Compound; Symmetry; System; Theory; Remark; Isotropic ¹¹⁵In hyperfine coupling a [MHz]; Axial ¹¹⁵In hyperfine coupling b (A∥ = a + 2b) [MHz]
cubic In2O3; -; Fe_In center, charge +2, spin 3/2, on the In site with 6 O at a mean 2.18 Å, about S6 symmetry, nucleus: In with 6 O at 2.11 to 2.25 Å, 3.84 Å from the atom with the most spin, mean of 6 alike; PBEsol on HSE06 geometries; the isotropic part lacks core polarization; 2.73; 0.47
indium gallium zinc oxide (InGaZnO4); P2/m, No. 10; V_Zn–Ga_Zn complex, Ga and Zn ordered in rows, charge 0, spin 1/2, about Cs symmetry, nucleus: In with 6 O at 2.12 to 2.22 Å, 2.22 Å from the atom with the most spin; DD-PBE0 on HSE06 geometries; "this charge is never the stable one; the isotropic part lacks core polarization"; -142; 0.24